| crystal | space group | theory | remark | net magnetic moment μ [μ_B/atom] | lab value |
|---|---|---|---|---|---|
| LaYTi2O6 | P21/m | DFT (r2SCAN) | - | 0.0 | - |
| SrBeGe | P4/nmm, #129 | DFT (r2SCAN) | - | 0.0 | - |
| Gd₃MgPtAu | P3m1, #156 | DFT (r2SCAN) | - | 3.7 | - |
| manganese(II) oxide | P6₃/mmc, #194 | r2SCAN+U | - | 0.0 | - |
| Ba2LuPaO6 | R-3 | DFT (r2SCAN) | - | 0.0 | - |
| EuCo₂Al₉ | P6/mmm, #191 | DFT (PBE) | - | 0.6 | - |
| Li₅Fe₃O₈ | P2/m, #10 | r2SCAN+U | the magnetic order is undecided | 0.8 | - |
| Pb₂MnNbO₆ | Cm, #8 | r2SCAN+U+rVV10 | - | 0.0 | - |
| Pd₆Si₂P | P6̄, #174 | DFT (r2SCAN) | - | 0.0 | - |
| Tm(OH)2Cl | P21/m | DFT (PBE) | 4f moments left out | 0.0 | - |
| Ba3AsN | P63/m | hybrid DFT (HSE06) | - | 0.0 | - |
| Th2Ni17-type Y₂Co₁₇ | - | DFT (r2SCAN) | - | 1.5 | saturation moment per atom 1.41 μB (hexagonal) |
| FeP₂O₇ | C2, #5 | r2SCAN+U | - | 0.0 | - |
| BaIn₂As₂ | P6₃/mmc, #194 | DFT (r2SCAN) | - | 0.0 | - |
| Sn₁₆ICl₈F₅₅ | P4mm, #99 | r2SCAN+rVV10 | - | 0.0 | - |
| TiFe₆Al₆ | P6/mmm, #191 | DFT (r2SCAN) | - | 0.9 | - |
| PtTe | R3̄m, #166 | r2SCAN+rVV10 | - | 0.0 | - |
| ordered K₀.₅Li₀.₅FeO₂ | P2₁, #4 | DFT (r2SCAN) | - | 0.0 | - |
| Ba4Bi2O9 | P321 | DFT (PBE) | - | 0.0 | - |
| MnCrIr₂O₅F₃ | Pmn2₁, #31 | r2SCAN+U | - | 0.0 | - |
| Y₂Ta₃Si₄ | P2₁/c, #14 | DFT (PBE) | - | 0.0 | - |
| Y₂BiO₃Br₃ | C2/m, #12 | r2SCAN+rVV10 | - | 0.0 | - |
| Ti₄NiCu | P4/mmm, #123 | DFT (r2SCAN) | - | 0.0 | - |
| Li₄Ir₃SnC | P6₃, #173 | DFT (r2SCAN) | - | 0.0 | - |